Simulation summary

scalar-relativistic PBE0 run on Fe + Pb system (two neutral atoms in free space), lowest-energy state found, separate α and β spatial orbitals (remark: unlike r2SCAN's) finished: net number of unpaired electrons at 0.4 Å = 0.00, net number of unpaired electrons at 1.2 Å = 4
scalar-relativistic ωB97M-V run on K + Cd system (two neutral atoms in free space), lowest-energy state found, separate α and β spatial orbitals (remark: unlike r2SCAN's) finished: net number of unpaired electrons at 0.45 Å = 3
scalar-relativistic ωB97M-V run on P + La system (two neutral atoms in free space), lowest-energy state found, separate α and β spatial orbitals (remark: unlike r2SCAN's) finished: net number of unpaired electrons at 0.3 Å = 2, net number of unpaired electrons at 1.4 Å = 0.00
scalar-relativistic r2SCAN run on C + Tc system (two neutral atoms in free space), lowest-energy state found, separate α and β spatial orbitals finished: net number of unpaired electrons at 1 Å = 1, net number of unpaired electrons at 1.1 Å = 1, net number of unpaired electrons at 1.3 Å = 3, net number of unpaired electrons at 1.4 Å = 3
scalar-relativistic LDA run on Mn + I system (two neutral atoms in free space), lowest-energy state found, separate α and β spatial orbitals (remark: unlike r2SCAN's) finished: net number of unpaired electrons at 0.4 Å = 0.00, net number of unpaired electrons at 1.2 Å = 2, net number of unpaired electrons at 2.2 Å = 4
scalar-relativistic MP2 run on Cu + In system (two neutral atoms in free space), lowest-energy state found, separate α and β spatial orbitals (remark: unlike r2SCAN's) finished: net number of unpaired electrons at 1.5 Å = 0.00
scalar-relativistic ωB97M-V run on Ne + S system (two neutral atoms in free space), lowest-energy state found, separate α and β spatial orbitals (remark: unlike r2SCAN's) finished: net number of unpaired electrons at 0.15 Å = 0.00, net number of unpaired electrons at 0.2 Å = 0.00, net number of unpaired electrons at 0.25 Å = 0.00, net number of unpaired electrons at 0.3 Å = 0.00, net number of unpaired electrons at 1.8 Å = 0.00
scalar-relativistic PBE0 run on Ti + V system (two neutral atoms in free space), lowest-energy state found, separate α and β spatial orbitals (remark: unlike r2SCAN's) finished: net number of unpaired electrons at 1.3 Å = 3, net number of unpaired electrons at 1.4 Å = 3
scalar-relativistic r2SCAN run on Cd + Lu system (two neutral atoms in free space), lowest-energy state found, separate α and β spatial orbitals finished: net number of unpaired electrons at 1.5 Å = 3, net number of unpaired electrons at 1.6 Å = 3, net number of unpaired electrons at 1.8 Å = 3, net number of unpaired electrons at 2 Å = 3, net number of unpaired electrons at 2.6 Å = 1, net number of unpaired electrons at 2.8 Å = 1
scalar-relativistic r2SCAN run on Si + W system (two neutral atoms in free space), lowest-energy state found, separate α and β spatial orbitals finished: net number of unpaired electrons at 0.7 Å = 0.00, net number of unpaired electrons at 0.8 Å = 0.00, net number of unpaired electrons at 0.9 Å = 0.00, net number of unpaired electrons at 1 Å = 2, net number of unpaired electrons at 1.1 Å = 2, net number of unpaired electrons at 1.2 Å = 2
scalar-relativistic PBE0 run on Ni + Os system (two neutral atoms in free space), lowest-energy state found, separate α and β spatial orbitals (remark: unlike r2SCAN's) finished: net number of unpaired electrons at 0.5 Å = 0.00, net number of unpaired electrons at 1.5 Å = 2
scalar-relativistic PBE0 run on Li + Mn system (two neutral atoms in free space), lowest-energy state found, separate α and β spatial orbitals (remark: unlike r2SCAN's) finished: net number of unpaired electrons at 0.45 Å = 2, net number of unpaired electrons at 0.5 Å = 2, net number of unpaired electrons at 0.6 Å = 2, net number of unpaired electrons at 0.7 Å = 2, net number of unpaired electrons at 0.8 Å = 2, net number of unpaired electrons at 0.9 Å = 2
scalar-relativistic ωB97M-V run on K + V system (two neutral atoms in free space), lowest-energy state found, separate α and β spatial orbitals (remark: unlike r2SCAN's) finished: net number of unpaired electrons at 2 Å = 4, net number of unpaired electrons at 2.2 Å = 4
scalar-relativistic r2SCAN run on an isolated pair of neutral Zn and Tl atoms, lowest electronic state found, spin-unrestricted finished: net number of unpaired electrons at 0.9 Å = 1, net number of unpaired electrons at 1 Å = 1, net number of unpaired electrons at 1.1 Å = 3, net number of unpaired electrons at 1.2 Å = 3, net number of unpaired electrons at 1.3 Å = 3, net number of unpaired electrons at 1.4 Å = 3
scalar-relativistic r2SCAN run on Cr + Ru system (two neutral atoms in free space), lowest-energy state found, separate α and β spatial orbitals finished: net number of unpaired electrons at 1.2 Å = 2, net number of unpaired electrons at 1.3 Å = 2, net number of unpaired electrons at 1.5 Å = 2, net number of unpaired electrons at 1.6 Å = 2
scalar-relativistic r2SCAN run on Br + Cs system (two neutral atoms in free space), lowest-energy state found, separate α and β spatial orbitals finished: net number of unpaired electrons at 2.4 Å = 0.00, net number of unpaired electrons at 2.6 Å = 0.00